Computed values

| formula | space group | theory | remark | result |
|---|---|---|---|---|
| As1 Br1 Li6 O5 | F-43m, no. 216 | r2SCAN | - | calculated min. direct gap 4.60 eV |
| Ag1 Al1 F5 | Immm, no. 71 | HSE06 | - | calculated min. direct gap 2.77 eV |
| K2SrCuCl5 | Cmc21 | HSE06 | - | calculated min. direct gap 4.05 eV; calculated SOC-corrected band gap 4.01 eV |
| PbTmCuSe3 | Pnma | r2SCAN | 4f levels left out | calculated min. direct gap 1.63 eV |